Calculated properties

* amorphous InGaZnO_x (In/Ga/Zn molar ratio 1/4/1), O atom (bonded to 1 In and 2 Ga; 2.96 Å from the defect) at an O vacancy holding two H (charge +2; as one H on metal and a hydroxyl; the missing O was bonded to 3 Ga; nearest metals Ga at 1.5 Å, Zn at 2.9 Å, Ga at 3.0 Å, Ga at 3.0 Å and Ga at 3.0 Å): DFT-r2SCAN (remark: not checked against measurements; a learned potential made the glass; includes a lasting rearrangement of the glass; without the cell's charged background, about 0.2 eV higher per unit of positive charge; with the core hole its sign may differ) initial-state O 1s binding-energy shift (relative to its element's mean in the defect-free film) 0.19 eV, initial-state O 1s binding-energy shift (relative to the same atom without the defect) 0.25 eV
* Ge dangling bond with two Ge and one O back bonds near the Ge(001)/HfO2 interface, 0.4 Å into the Ge from interface 2, the lower (001) face of Ge against HfO2, total charge 0, reaction: Ge• + H2O → Ge-OH + H: HISS (remark: one path at one site in one model; the released atom ends up bonded, not free; may include a change elsewhere in the stack; the climb out of an intermediate well exceeds this barrier; more than one step, with one saddle converged; not checked against measurements) reverse barrier 0.41 eV
* amorphous InGaZnO_x (In/Ga/Zn molar ratio 2/1/1), O atom (neighbours Ga at 1.83 Å (which has 4 O), Zn at 1.93 Å (5 O), In at 2.25 Å (6 O)), quenched sample no. 8, free of defects, convolved with a 1 eV broadening function, energies calibrated on the observed peak of ZnO: LAK with a full core hole on r2SCAN geometries (remark: such values missed their lab check; a learned potential made the glass) onset of the O K-edge absorption (where the cross-section reaches 0.25 Mb) 531.95 eV, centroid of the O K-edge absorption (over 528 to 548 eV) 538.38 eV, peak energy of the O K-edge absorption (1st of 2 peaks) 534.9 eV, peak energy of the O K-edge absorption (2nd of 2 peaks) 542.1 eV
* the aqueous equilibrium [Pt(OH)4(H2O)2] + C2H2O4 ⇌ [Pt(C2O4)(OH)2(H2O)2] + 2 H2O, ligand, in any protonation state: oxalate: PBE0-D3(BJ)/SMD//B3LYP-D4 with no outer waters (remark: not checked against measurements, and ωB97M-V/SMD's mean absolute error on binding constants is 9.3 log units) log10 of the equilibrium constant at 25 °C 13.9
* Al3Sc intermetallic [Pm-3m, no. 221], AuCu₃-type structure, shear strain on (111) in [-1-12], with all other stresses allowed to relax: DFT-r2SCAN (remark: past the first instability in r2SCAN) shortest Al-Al distance (among the unstrained crystal's neighbours, at the highest stress) 2.73 Å, longest Al-Al distance (among the unstrained crystal's neighbours, at the highest stress) 3.33 Å, shortest Al-Sc distance (among the unstrained crystal's neighbours, at the highest stress) 2.73 Å, longest Al-Sc distance (among the unstrained crystal's neighbours, at the highest stress) 3.33 Å
* (101) surface of α-cristobalite SiO2 with 4.9 Q³ silanols/nm², band of the antisymmetric C-H stretch of CH3 bonded to Si (6 modes per cell) at the reacting site before the step O-SiMe3* + GaMe3 → O-GaMe2* + SiMe4 (earlier: SiMe3(NMe2) binds at O-H and loses NMe2 as HNMe2), supercell cross-section 1.6 nm²: r2SCAN+rVV10 (remark: such values missed their lab check in r2SCAN+rVV10) harmonic wavenumber of the band's lowest mode 3089 cm-1, harmonic wavenumber of the band's highest mode 3098 cm-1, harmonic wavenumber (as seen by a field normal to the surface) 3097 cm-1, harmonic wavenumber (as seen by a field parallel to the surface) 3091 cm-1
* reaction Ru(dmpd)* → Ru* + dmpd* on Ru(10-15) precovered with 13.3 O per nm², 1.35 nm² cell, dmpd: 2,4-dimethylpentadienyl: harmonic transition-state theory on RPBE//rev-vdW-DF2 (remark: the surface itself rearranges; the layer rearranges into a higher form than its reference, and a lower one may exist; the search may have missed a lower arrangement of the layer; only an estimate, as no saddle converged) log10 of the forward rate constant in s⁻¹ (200 °C) -15.3, log10 of the forward rate constant in s⁻¹ (300 °C) -10.3, log10 of the forward rate constant in s⁻¹ (400 °C) -6.8
* a 6-atom Mg cluster on bare TaC(100), lowest form found, unreacted with the surface: r2SCAN+rVV10 (remark: this method missed its lab check; a larger cell may hold a lower, longer shape) binding energy per atom against isolated adatoms (positive if bound) 0.71 eV, energy to detach one atom as an isolated adatom 1.25 eV, energy per atom relative to the bulk metal -0.18 eV, binding energy per atom against free atoms (positive if bound) 1.99 eV, energy to split into adsorbed clusters of 4 and 2 atoms 1.11 eV, energy to split into adsorbed clusters of 3 and 3 atoms 1.25 eV
* m-ZrO2, Nb_Zr-Vac_O complex, charge 0, spin 1/2, on the O site with 4 Zr at a mean 2.21 Å, about C1 symmetry, nucleus: Zr with 6 O at 2.07 to 2.22 Å, 3.39 Å from the atom with the most spin: DD-PBE0 on HSE06 geometries (remark: hardly checked against measurements for such a metal; the isotropic part is numerically unsure by about 3 MHz; the isotropic part lacks core polarization) isotropic ⁹¹Zr hyperfine coupling a 12.6 MHz
* tetragonal SrTiO3 [I4/mcm, no. 140], Mo_Ti defect, total spin moment of 1 μB in the +1 charge state and 2 μB in the 0 charge state: DD-r2SCAN (remark: the carrier changes its orbital on the way; depends on the cell's size; may include a distortion of the host itself; such barriers missed their lab check, and real ones can be far lower) classical capture barrier from the configuration-coordinate curves (electron capture at charge +1) 0.00 eV, Marcus capture barrier (electron capture at charge +1) 0.00 eV, Marcus capture barrier (hole capture at charge 0) 1.12 eV
* Ge(100)-(2×1):H with H–Ge–Ge–H dimers, C atom (in CH3; bonded to 3 H, and to Ge of the surface) of the adsorbed product of the step Ge-H* + AlMe2(OiPr) → Ge-Me* + AlHMe(OiPr), adsorption density 0.78 nm⁻²: r2SCAN on r2SCAN+rVV10 geometries (remark: the product may have lower forms) Bader charge of C (ground state) -0.37 e, Bader charge of C (with the core hole, counting its charge) -1.20 e, adsorbate's gain of Bader electrons with the core hole (which overstates the charge transfer) 0.47
* zinc-blende CdTe [F-43m, no. 216], Re_Cd defect, charge +1, atom: Te with 1 Re at 2.60 Å and 3 Cd at 2.93 Å, 2.6 Å from the defect: DFT-r2SCAN Bader charge of Te (ground state) -0.44 e, change in the Bader charge of Te (from the perfect crystal) 0.16 e
* the gas-phase ligand exchange NbH3F2 + SiH4 → NbH4F + SiH3F: transition-state theory with Eckart tunneling on PBE0-D3(BJ)//ωB97X-D3(BJ) (remark: not checked against measurements) log10 of the rate constant in cm³ molecule⁻¹ s⁻¹ (100 °C, high-pressure limit) -25.7, log10 of the rate constant in cm³ molecule⁻¹ s⁻¹ (200 °C, high-pressure limit) -23.1, log10 of the rate constant in cm³ molecule⁻¹ s⁻¹ (300 °C, high-pressure limit) -21.4, log10 of the rate constant in cm³ molecule⁻¹ s⁻¹ (400 °C, high-pressure limit) -20.2
* a single W adatom on one layer of pseudomorphic Rh on Cu(111): DFT-PBEsol (remark: the added element's arrangement is assumed) distance to the nearest Rh atom (at its lowest site) 2.27 Å, height above the clean surface's outermost atom (at its lowest site) 1.96 Å, Bader charge (at its lowest site) 0.75 e, magnitude of its Hirshfeld spin moment (at its lowest site) 0.00 μB, energy in the hcp hollow less that in the fcc hollow -0.245 eV
* germanium at the coincidence-lattice interface of iridium (111) with the oxygen-terminated (0001) face of α-quartz SiO2, 1 solute per 0.83 nm², 13:4 surface unit cell match, twist angle 13.9°, SiO2 strain -0.4% and -0.4%: DFT-r2SCAN (remark: not checked against measurements; an idealized interface, with no sites tried inside the SiO2; the partner has distorted; may depend strongly on the coverage) segregation energy from a substitutional site in bulk Ir (negative if bound) (most stable site) -2.01 eV
* HfSiO4 [I41/amd], La on Hf's site next to a vacancy of O, charge -2, spin 1/2, about Cs symmetry, nucleus: Si with 3 O at 1.70 to 1.72 Å, 2.99 Å from the atom with the most spin: DD-PBE0 on HSE06 geometries (remark: the isotropic part lacks core polarization) isotropic ²⁹Si hyperfine coupling a -80.9 MHz, axial ²⁹Si hyperfine coupling b (A∥ = a + 2b) -12.1 MHz
* amorphous gallium zinc oxide with an atomic Ga:Zn ratio of 5:1, O atom (bonded to 3 Ga at 1.85 to 1.89 Å) (the 2nd highest in coupling of 3 such), sample 6, generated by quenching, no defect introduced: LAK on r2SCAN geometries (remark: such values missed their lab check; a learned potential made the glass) quadrupole coupling C_Q of ¹⁷O 5.05 MHz
* wurtzite AlN [P63mc], Sc on Al's site next to a vacancy of Al, charge -1, spin 1, about Cs symmetry, nucleus: Sc with 5 N at 1.96 to 2.73 Å, part of the defect, 4.32 Å from the atom with the most spin: r2SCAN on HSE06 geometries (remark: transition-metal guests' couplings missed their lab check) isotropic ⁴⁵Sc hyperfine coupling a -1.92 MHz, axial ⁴⁵Sc hyperfine coupling b (A∥ = a + 2b) 0.99 MHz
* a free-standing (-111) film of 6 cation layers cut from monoclinic (P21/c) ZrO2, with 2 H2O taken up on each face, doped with 2 Y for Zr and 1 O vacancy per 44 Å² cell, dopants in the second cation layer: PBEsol on r2SCAN+rVV10 geometries (remark: not checked against measurements; sensitive to the arrangement of H) change on doping in the vacuum-level step (face near the dopants minus far face) -0.39 eV
* zinc-blende InP, C_P-C_P complex, charge +1, spin 1/2, about Cs symmetry, nucleus: In with 3 P at 2.55 to 2.60 Å, with the most spin, mean of 2 alike: r2SCAN on HSE06 geometries (remark: this charge is never the stable one) net spin on the atom (in its Voronoi cell) 0.169 electrons
* amorphous HfO2/monolayer MoS2 stack, Hf atom (bonded to 6 O at 1.95 to 2.69 Å; 2.5 Å from the defect's centre; 2.5 Å into the amorphous HfO2 from the interface) at an O vacancy (charge +2; 1.1 Å into the amorphous HfO2 from the interface) in a stack: r2SCAN ΔSCF on HSE06+D3(BJ) geometries (remark: atoms' shifts narrowly missed their lab check; one small model of the interface; the defect has rebonded away from its first site; the frozen core made Hf's shifts 21% too large in test molecules) core-level Hf 4f binding-energy shift (relative to the mean line inside the amorphous HfO2 without the defect) 0.01 eV
* Si-C bond cleavage of the Si(OH)3-C2H5 cluster by the HF2⁻ anion in aqueous solution (pristine or plasma-exposed low-k film model), 3 added explicit waters, c(etchant) = 1 mol/L, along the associative path: ωB97M-V/SMD//B3LYP-D4 (remark: this method missed its lab check; the change with temperature is unreliable) Gibbs energy barrier at 80 °C (largest rise from the reactants or any minimum reached first) 166.4 kJ/mol, log10 of the Eyring rate per bond in s⁻¹ (80 °C, 1 mol/L of etchant) -11.7
* a shorted capacitor of wurtzite Al0.86Sc0.14N (0001) between Ta-ended TaN(111) electrodes, 8 cation planes thick, ordered alloy with zigzag chains of the rarer cation, rock-salt TaN strained to fit the film, abrupt single-domain model: PBEsol with a finer k-mesh on r2SCAN+rVV10 geometries (remark: the same calculation in HSE06 missed its lab check; an electrode reconstructed) electron barrier (interface that the polarization points away from) 1.51 eV, electron barrier (interface that the polarization points toward) 1.68 eV, hole barrier (interface that the polarization points away from) 1.86 eV, hole barrier (interface that the polarization points toward) 1.69 eV
* one S atom on free-standing monolayer h-BN with a Stone-Wales defect, the relaxed defect's two sides differ, and one is called the upper, at the transition state for passing through: r2SCAN+rVV10 (remark: bonds of the sheet break open; new bonds form within the sheet; leaves out a step that changes one of the sheet's bonds; the atom heals the defect) height above the sheet's mid-plane -0.06 Å, Bader charge of S -1.44 e, magnetic moment in the PAW sphere of S 0.00 μB, shortest distance from the guest S to the sheet's B 1.72 Å, largest displacement of an atom of the sheet 1.92 Å, deformation energy of the sheet 4.81 eV
* third transition state in the aqueous cleavage of the Si-O bond of SiF3-OGa(OH)2(H2O) (a cluster model of a silicate of Ga) by water (helped by H3PO4), 3 further explicit waters, etchant at 1 mol/L, associative path; at this point: Si-O breaks and H transfer: ωB97M-V/SMD//B3LYP-D4 (remark: the vibrations don't confirm a saddle) Si-O Wiberg bond order (bond to the leaving group) 0.20, intrinsic atomic orbital charge on the central Si 2.05 e, intrinsic atomic orbital charge on the leaving O -0.81 e
* gas-phase addition of SiH2Cl2 to OsO4 to form OsO3(SiH2ClO)Cl: r2SCAN-D4//ωB97X-D3(BJ) (remark: not checked against measurements) reaction enthalpy at 298 K 49.2 kJ/mol
* 2H polytype of WS2 (P63/mmc) with fluorine replacing 6.25% of the sulfur (2.3×10²¹ dopant atoms per cm³), 3D bulk layered phase, charge-neutral ordered dopants, undoped r2SCAN+rVV10 cell, dopant site with only a mirror plane (m), no spin-orbit: HSE06 on r2SCAN+rVV10 geometries (remark: not checked against measurements; another form is close in energy, and other methods may prefer it; one dopant per cell can't show mixed charge states) number of free carriers per dopant in the host's bands 0.00
* monoclinic HfO2, Ba_Hf-Nb_Hf complex, charge -2, spin 1/2, about C1 symmetry, nucleus: O with 1 Hf at 1.99 Å, 1 Nb at 1.99 Å and 1 Ba at 2.55 Å, 1.99 Å from the atom with the most spin: DFT-HSE06 (remark: the sign means little, as η is near 1) quadrupole coupling eQVzz/h of ¹⁷O -2.17 MHz, field-gradient asymmetry η 0.98
* amorphous organosilicate dielectric (SiCOH) containing one -CH3 group per silicon atom (simulated as Si22C22O33H66), reaction Si-O + CH3OH → Si-OCH3 + H-O of one molecule with one Si-O bond, for one 1.63 Å Si–O bond selected for low transition-state energy, attacked Si coordinated by 3 O and 1 C, leaving O by 2 Si, Si–O–Si angle 132°: r2SCAN+rVV10 (remark: this method missed its lab check on reaction energies; the glass is a bond-switching model) reaction energy (from the free gas and the empty glass, negative if favourable) 0.03 eV
* amorphous InGaZnO_x (In/Ga/Zn molar ratio 1/2/1), O atom (neighbours Ga at 1.82 Å (which has 4 O), In at 2.12 Å (6 O), In at 2.19 Å (5 O)), quenched sample no. 8, free of defects, convolved with a 1 eV broadening function, energies calibrated on the observed peak of ZnO: LAK with a full core hole on r2SCAN geometries (remark: such values missed their lab check; a learned potential made the glass) onset of the O K-edge absorption (where the cross-section reaches 0.25 Mb) 531.97 eV, centroid of the O K-edge absorption (over 528 to 548 eV) 538.46 eV, peak energy of the O K-edge absorption (1st of 3 peaks) 533.8 eV, peak energy of the O K-edge absorption (2nd of 3 peaks) 536.6 eV, peak energy of the O K-edge absorption (3rd of 3 peaks) 545.3 eV
* amorphous In-Zn oxide (In:Zn = 1:3), O atom (bonded to 1 In and 3 Zn; 3.28 Å from the defect) (the higher in coupling of 2 such) at an O vacancy with one H 3.7 Å away (charge -1; as H on metal; the missing O was bonded to 4 Zn; the metals nearest to the vacant site are Zn at 1.3 Å, Zn at 1.7 Å, Zn at 1.7 Å, Zn at 2.8 Å and In at 3.3 Å): DFT-r2SCAN (remark: such values missed their lab check; a learned potential made the glass; it may ionize in a larger cell; metals trap two of the electrons, and in HSE06 such forms are almost never as stable as charge +1; includes a lasting rearrangement of the glass) quadrupole coupling C_Q of ¹⁷O -2.62 MHz, field-gradient asymmetry η 0.66
* 4H-SiC, complex formed by fluorine replacing carbon and vanadium replacing silicon, 4H polytype, charge +3, spin 1/2, on the quasi-cubic site of C and the quasi-cubic site of Si, about C1 symmetry, nucleus: V with 4 C at 1.89 to 2.18 Å and 3 Si at 2.56 to 2.62 Å, part of the defect and with the most spin: DD-PBE0 on HSE06 geometries (remark: not checked against measurements) quadrupole coupling eQVzz/h of ⁵¹V -10.2 MHz